Calculated properties

formula	symmetry	system	theory	remark	result
a free-standing (111) film of 8 cation layers cut from polar orthorhombic (Pca21) ZrO2	-	polar axis c, with 4 × (O replaced by 2 F) on each face per 46 Å² cell	r2SCAN+rVV10	not checked against measurements	mean cation–anion bond length in cation layer 1 (numbered from the positively polarized face) 2.113 Å; mean cation–anion bond length in cation layer 2 (numbered from the positively polarized face) 2.144 Å; mean cation–anion bond length in cation layer 3 (numbered from the positively polarized face) 2.140 Å; mean cation–anion bond length in cation layer 4 (numbered from the positively polarized face) 2.139 Å; mean cation–anion bond length in cation layer 5 (numbered from the positively polarized face) 2.137 Å; mean cation–anion bond length in cation layer 6 (numbered from the positively polarized face) 2.131 Å
Lu-doped wurtzite GaN with Lu on 33.3% of cation sites	-	zero pressure, single Ga₃₂Lu₁₆N₄₈ SQS realization, uniform (no nucleation or domain walls) switching through the layered hexagonal structure	r2SCAN+rVV10	this method missed its lab check; real films switch at far lower fields	intrinsic Ec from the steepest slope of the path (forward) 22.1 MV/cm; homogeneous-switching coercive field from the path's steepest slope, backward 22.1 MV/cm
amorphous SiO2 with 4.1 OH per nm²	-	reaction [C2H3O2]* + MoF6 → F* + [C2H3O2]MoF5 at a full inhibitor layer of acetic acid (bound by AcOH + OH* → C2H3O2* + H2O; 3.4 per nm²), 1.45 nm² cell	HSE06-D3(BJ)//r2SCAN+rVV10	not checked against measurements; an unconfirmed saddle; one patch of a glass that a learned potential made; the slab has a lower form	TS energy relative to separated reactants 1.15 eV; activation barrier from the adsorbed state 1.50 eV
gaseous InCl2(NC4H8)	-	NC4H8: pyrrolidino	PBE0-D3(BJ)	-	coordination bond length In-Cl, central atom to ligand 2.311 Å; coordination bond length In-N, central atom to ligand 1.981 Å; intrinsic atomic orbital (IAO) charge of the central In atom 1.03 e; Q_Bader of the central In 1.61 e
gaseous GaH2(OSiMe3)⁻	-	doublet, anion of: dihydrido(trimethylsiloxo)gallium	ωB97X-D3(BJ)	-	stockholder (Hirshfeld) charge on Ga -0.03 e; lowest Hirshfeld charge on a terminal H atom bonded to the central Ga -0.21 e; most positive charge from Hirshfeld population analysis for a terminal hydrogen attached to the gallium centre -0.20 e; Hirshfeld charge on the trimethylsiloxo ligand -0.55 e; Hirshfeld spin population ρ_spin(Ga) 0.78; Hirshfeld spin population ρ_spin of each single-atom H substituent on the central Ga 0.07
wurtzite-structure AlN containing 4.17 at.% strontium and 4.17 at.% titanium relative to total cations	-	fully relaxed Al₄₄Sr₂Ti₂N₄₈ supercell, one special quasi-random structure	DFT (r2SCAN)	the same calculation in r2SCAN+rVV10 missed its lab check	electromechanical coupling coefficient k_t² 7.3 %
heavily aluminum-doped 3C-SiC (F-43m) with 0.926% silicon-site substitution (4.5×10²⁰ cm⁻³)	-	periodic dopants in the neutral charge state, lattice vectors of the r2SCAN-relaxed undoped host, spin-orbit effects omitted	LAK on r2SCAN geometries	not checked against measurements	doping-induced valence band edge shift (aligned at the host cores) 0.050 eV; Bloch spectral weight of the VB edge 91 %; Al-projected weight of the valence-band edge 1.4 %; host-core-aligned shift of the conduction band minimum (CBM) with doping 0.024 eV; retained spectral weight at the conduction band minimum (CBM) 100 %; Al contribution to the conduction band minimum 0.4 %
gas-phase dissociative ionization e⁻ + InMe(nPr) → InMe + nPr⁺ (rearranged) + 2 e⁻	-	-	B2GP-PLYP-D3(BJ)//ωB97X-D3(BJ)	not checked against measurements	Eth (thermochemical, 0 K) 8.05 eV
wurtzite CdSe	P63mc	Al on Cd's site	r2SCAN+rVV10	-	distance between Al and its nearest neighbor Se in the +1 charge state 2.42 Å; off-center displacement of Al (charge state +1) 0.01 Å
Pca2₁ ZrO₂ with 3.12% Sr on cation sites, compensated by vacancies on 1.56% of O sites	-	(001) layer biaxially strained by -3%, one Zr₃₁SrO₆₃ quasirandom cell, no configurational averaging	r2SCAN+rVV10	-	cell volume normalised by the number of cation sites 32.81 Å³; avg. polar displacement of anions vs. ideal fluorite lattice sites 0.310 Å; in-plane film stress, averaged over the two in-plane directions (tensile > 0) -14.2 GPa
single Mn adatom on clean tetragonal W₂N(001) (β-Mo₂N structure)	-	-	rev-vdW-DF2	the same calculation in r2SCAN+rVV10 missed its lab check on metal adatoms; the adatom is metastable, as it's lower once it enters or rearranges the surface; the surface is metastable, as it has a lower form	E_ads (vs. isolated atom, negative = bound) -3.255 eV
dysprosium-doped TiO₂ anatase with interstitial hydrogen (1 Dy in place of Ti and 1 H_int in 8 formula units)	-	stress-free P1 structure, lowest-energy arrangement identified, parent anatase axes, a ≤ b	DFT (LDA)	the same calculation in r2SCAN+rVV10 missed its lab check; the cell is polar, so this may be a frozen ferroelectric's response	polar soft-mode frequency ωSM along a 269 cm-1; soft-mode frequency along the b axis 125 cm-1; ω_soft (E ∥ c) 355 cm-1; soft-mode share of the a-axis lattice permittivity 0.35; soft-mode fraction of the ionic dielectric constant along b 0.17; relative contribution of the soft mode to the lattice dielectric constant along c 0.11